First-principles data

Within G0W0@ωB97X-D3(BJ)//ωB97X-D3(BJ), gaseous Hf(NEt2)3 (name: tris(diethylamido)hafnium) (remark: not checked against measurements) is found to have an EB of occupied level 1 (numbered from the HOMO, degenerate levels grouped) of 5.3 eV, an EB of occupied level 2 (numbered from the HOMO, degenerate levels grouped) of 7.9 eV, an EB of occupied level 3 (numbered from the HOMO, degenerate levels grouped) of 8.1 eV, an EB of occupied level 4 (numbered from the HOMO, degenerate levels grouped) of 10.5 eV, an EB of occupied level 5 (numbered from the HOMO, degenerate levels grouped) of 10.7 eV and an EB of occupied level 6 (numbered from the HOMO, degenerate levels grouped) of 12.0 eV. A Zn atom (bonded to 4 O; 3.65 Å from the defect) at an O vacancy (charge +2; the missing O was bonded to 2 Ga and 1 Zn; nearest metals Zn at 2.1 Å, Ga at 2.3 Å, Ga at 2.9 Å, Ga at 3.0 Å and Zn at 3.7 Å) in a-In–Ga–Zn–O with cation ratio In:Ga:Zn = 1:2:1 was studied in r2SCAN (remark: such values missed their lab check; a learned potential made the glass), where its ⁶⁷Zn quadrupole coupling constant (C_Q) equals -23.2 MHz and its quadrupole asymmetry parameter η equals 0.70. A surface Co atom (bonded to 7 Si, and to W of the adsorbate; 0.7 Å below the adsorbate-free surface's top heavy atom) beside intact adsorbed WOCl4 on clean CoSi2(111) with the surface stacking sequence Si/Co/Si (coverage = 0.91/nm2) was studied in r2SCAN ΔSCF on r2SCAN+rVV10 geometries (remark: its lab check passed, but had no case like this; partly dissociated, with a bond stretched by over 18%; its calibration, in a metal, may not carry over; at best metastable, as a reacted form is lower), where its Co 2p3/2 core-level binding energy (CLBE, Fermi-level reference, aligned to one measured peak) equals 778.53 eV. An O atom (bonded to 1 In and 2 Ga at 1.83 to 2.09 Å) in amorphous In-Ga oxide (In:Ga = 1:2) (defect-free, quenched sample 4) was studied in r2SCAN with semicore states (remark: such values missed their lab check; a learned potential made the glass), where its nuclear quadrupole coupling constant C_Q of ¹⁷O equals 4.85 MHz. gaseous ZnEt2(OMe2) (name: (dimethyl ether)diethylzinc) was studied in binary-encounter-Bethe (BEB) theory on G0W0 levels//ωB97X-D3(BJ) (remark: not checked against measurements), where its Maxwell-averaged electron ionisation rate coefficient ⟨σv⟩ at Te = 2 eV equals 6.8e-16 m³/s, its Maxwell-averaged electron ionisation rate coefficient ⟨σv⟩ at Te = 3 eV equals 5e-15 m³/s, its Maxwell-averaged electron ionisation rate coefficient ⟨σv⟩ at Te = 5 eV equals 3.1e-14 m³/s and its Maxwell-averaged electron ionisation rate coefficient ⟨σv⟩ at Te = 10 eV equals 1.6e-13 m³/s. Within HSE06-D3(BJ), the band of the antisymmetric N-H stretch of weakly hydrogen-bonded NH2 bonded to Si (one mode per cell) at the reacting site after the step N-H* + RuCp2 → N-Ru(C5H5)* + CpH on β-Si3N4(0001) with 6.0 NH2 and 6.0 NH per nm² (1.5 nm² cell) (remark: such values missed their lab check in r2SCAN+rVV10; the product may have lower forms) is found to have a wave number (harmonic) of 3648 cm^-1. A Zn atom (bonded to 4 O; 3.81 Å from the defect) at interstitial H (charge -1; as a hydroxyl; nearest metals In at 2.6 Å, Zn at 2.7 Å, In at 2.7 Å, Zn at 2.9 Å and Zn at 2.9 Å) in amorphous indium-zinc oxide (1:3 In:Zn) was studied in LAK on r2SCAN geometries (remark: such values missed their lab check; a learned potential made the glass; it may ionize in a larger cell; metals trap two of the electrons, and in HSE06 such forms are almost never as stable as charge +1; includes a lasting rearrangement of the glass), where its ⁶⁷Zn quadrupole coupling constant (C_Q) equals 22.1 MHz. the aqueous conversion of [Sb(H2PO4)2(OH)(H2O)] (seesaw, singlet, ligand bound by 2 phosphoryl O, protonated at phosphoryl O ×4) to [Sb(HPO4)(H2PO4)(H2O)2] (seesaw, singlet, ligand bound by 2 phosphoryl O, protonated at phosphoryl O ×3) (balanced by liquid water; ligand, in any protonation state: phosphate) was studied in LC-ωPBE-D3(BJ)/SMD//B3LYP-D4 with no outer waters (remark: not checked against measurements), where its standard Gibbs free energy change at 25 °C equals 9.5 kJ mol⁻¹. Within r2SCAN+rVV10, Cl adatom (single, isolated) on monolayer h-BN (remark: this method missed its lab check on barriers) is found to have a surface migration energy by the hopping mechanism, easiest direction of 0.261 eV. Within HSE06, a Ge vacancy near the SiO2/Si0.75Ge0.25(110) interface (Si0.75Ge0.25 strained to Si) (8.7 Å from interface 1 on the Si0.75Ge0.25 side, at a site with 2 Ge and 2 Si nearest neighbours) (remark: one site in one model; this method missed its lab check) is found to have a Hubbard U of the defect level, U_eff, with q = +1 as the middle charge state of 0.14 eV, a Hubbard U of the defect level, U_eff, with q = 0 as the middle charge state of 0.67 eV, a Hubbard U of the defect level, U_eff, with q = -1 as the middle charge state of 0.35 eV and a Hubbard U of the defect level, U_eff, with q = -2 as the middle charge state of 0.37 eV. an Al vacancy in the near-interface region of SiO2 on polar-face Al0.25Ga0.75N (in Al0.25Ga0.75N, 1.4 Å from interface 2 (Al0.25Ga0.75N (000-1), N face, against SiO2), 4 N neighbours) was studied in HSE06 (remark: one site in one model; the defect moves or rebonds away from this site; includes a wider rearrangement of the stack; this method missed its lab check; includes rebonding), where its vertical transition level relative to the valence band maximum of Al0.25Ga0.75N, q = 0 → -1 equals 4.33 eV, its E_rel (q: 0 → -1, after the vertical transition) equals 2.44 eV, its vertical transition level relative to the valence band maximum of Al0.25Ga0.75N, q = -1 → 0 equals 0.79 eV, its E_rel (q: -1 → 0, after the vertical transition) equals 1.10 eV and its mass-weighted atomic displacement on charge capture or emission, ΔQ (0/-1) equals 16.8 amu^½ Å. an additional cobalt atom in the amorphous As2Se3 matrix (charge state q = 0, lowest-energy site per supercell, averaged over supercells) was studied in r2SCAN (remark: a learned potential made the glass; the guest binds to a flaw of the glass in some cells), where its Bader charge on the Co atom equals 0.60 e and its net spin magnetization equals 2 Bohr magnetons. Within r2SCAN+rVV10, the reaction Sb(CH3)3(g) → Sb(CH3)2* + CH3* (dissociative adsorption) at the two atoms of one dimer (bare As and bare As) on clean GaAs(001)-(2×4)β2 (top-layer dimer, 2.55 nm² cell) (remark: this method missed its lab check on barriers; a higher saddle may lie on the way; the adsorbed state is at another site) is found to have a surface reaction barrier from the adsorbed reactant, E_act of 3.16 eV. Within HSE06 ΔSCF, an O atom (bonded to 2 Al at 1.70 to 1.71 Å with an angle of 143°; 2.8 Å from the defect's centre; 2.1 Å into the amorphous Al2O3 from the interface) at an O vacancy with added N (charge 0; spin moment 1 μB; 1.4 Å into the amorphous Al2O3 from the interface) in a stack of amorphous InGaZnO4 with an amorphous Al2O3 overlayer (remark: atoms' shifts narrowly missed their lab check; one small model of the interface; the mean of any spin-split line) is found to have an EB − ⟨EB⟩ for O 1s (average taken inside the amorphous Al2O3 without the defect) of -1.07 eV. Within r2SCAN, a pair made of B on the Si site and the H interstitial in hafnium silicate (space group #141) (defect charge of 0) is found to have an atoms-in-molecules (AIM) charge of one oxygen atom 1.4 Å from the defect's center of -1.32 e, an atoms-in-molecules (AIM) charge of one oxygen atom 1.5 Å from the defect's center of -1.47 e, an atoms-in-molecules (AIM) charge of one oxygen atom 1.8 Å from the defect's center of -1.49 e, an atoms-in-molecules (AIM) charge of one oxygen atom 2.1 Å from the defect's center of -1.47 e, an atoms-in-molecules (AIM) charge of one hafnium atom 2.8 Å from the defect's center of 2.75 e and an atoms-in-molecules (AIM) charge of one oxygen atom 2.8 Å from the defect's center of -1.49 e. An O atom (bonded to 2 In and 1 Ga at 1.82 to 2.48 Å) in a-In–Ga–Zn–O with cation ratio In:Ga:Zn = 1:4:1 (defect-free, melt-quenched sample 7) was studied in LAK on r2SCAN geometries (remark: such values missed their lab check; a learned potential made the glass; the sign means little, as η is near 1), where its nuclear quadrupole coupling constant C_Q of ¹⁷O equals 4.49 MHz. the reaction RuCl2(CO)3* → RuCl(CO)3* + Cl* on Ru(0001) precovered with 7.9 NH per nm² (1.02 nm² cell) was studied in optB88-vdW//rev-vdW-DF2 (remark: the same calculation in rev-vdW-DF2 missed its lab check on clean surfaces' barriers; the barrier may be too high, as the path starts above the reactants' lowest state; the layer rearranges into a higher form than its reference, and a lower one may exist), where its energy of the activated complex relative to the reactant in the gas phase equals -2.68 eV and its ΔEa,app (covered − clean), with gas-phase reference states equals 2.04 eV. CH2C(O)CHCC* → CHC(O)CHCC* + H* on Al/Ru-terminated RuAl(110) was studied in r2SCAN+rVV10//rev-vdW-DF2 (remark: not checked against measurements; the slab's lower magnetic state isn't used), where its ΔEr (each adsorbed species calculated separately) equals -0.06 eV. The reaction GeH4(g) + Cl* → GeH3* + HCl(g) (exchange with a surface group; the two bonds swap partners) at a surface Ge atom on (111) face of germanium capped with chlorine atoms (1.25 nm² slab cell) was studied in HSE06-D3(BJ)//r2SCAN+rVV10 (remark: not checked against measurements), where its energy of adsorption before reaction, with negative values for bound states equals -0.19 eV and its energy of reaction between isolated reactants and isolated products equals -0.14 eV. Within HSE06, S on the O site in HZO (space group #7) (polar orthorhombic phase, Hf and Zr in alternate (001) planes, charge +3, spin 1/2, on the O site with 2 Hf and 1 Zr at a mean 2.11 Å, about C1 symmetry, nucleus: O with 1 S at 1.64 Å, 2 Hf at 2.22 to 2.31 Å and 1 Zr at 2.53 Å, 1.64 Å from the atom with the most spin) (remark: this charge is never the stable one) is found to have a ¹⁷O A-tensor eigenvalue of smallest magnitude of -0.43 MHz, a ¹⁷O A-tensor eigenvalue of intermediate magnitude of 3.53 MHz, a ¹⁷O HFC principal value Aii (greatest in magnitude) of -28.1 MHz and an A_iso^core(¹⁷O) of 5.74 MHz. Within HSE06, C on O's site next to S on O's site in monoclinic HfO2 (space group P21/c) (charge +1, spin 1/2, on the O site with 3 Hf at a mean 2.08 Å and the O site with 3 Hf at a mean 2.08 Å, about C1 symmetry, nucleus: Hf with 6 O at 2.03 to 2.27 Å, 1 C at 2.25 Å and 1 S at 3.22 Å, 2.25 Å from the atom with the most spin) is found to have a Voronoi spin population of the atom of 0.012 electrons, an atomic p spin population ρp (PAW sphere) of 0.001 electrons and an integrated d spin density inside the atomic PAW sphere of 0.003 electrons. V_C close to the interface between nitrided SiO2 and the polar faces of 4H-SiC (6.4 Å into the 4H-SiC from interface 1, the Si face, (0001), of 4H-SiC against nitrided SiO2, at a site bonded to 4 Si) was studied in TASK (remark: one site in one model; shallow levels aren't counted), where its lowest-formation-energy charge state with the Fermi level at the valence band edge of 4H-SiC equals 2 e and its most stable charge state when EF lies at the CBM of 4H-SiC equals -2 e. The recoil ejection of MoN from the surface of pristine Mo(100) after an uptake of 15.2 N atoms nm⁻² (outward kick normal to the surface on all of MoN including shared ligands, 8 Mo-Mo, 3 Mo-N, 2 N-Mo bonds to the surface, Mo 1.07 Å below the highest atom, A = 0.79 nm², T = 0 K) was studied in r2SCAN molecular dynamics (remark: not checked against measurements), where its outward translational energy of desorbed MoN (estimated, 14.54 eV recoil) equals 5.17 eV. Ni on the Al site in α-aluminum oxide (space group #167) (charge -2, spin 1/2, about C1 symmetry, nucleus: Al with 6 O at 1.81 to 2.07 Å, 2.76 Å from the atom with the most spin) was studied in r2SCAN on HSE06 geometries (remark: the sign means little, as η is near 1), where its ²⁷Al CQ equals 2.79 MHz.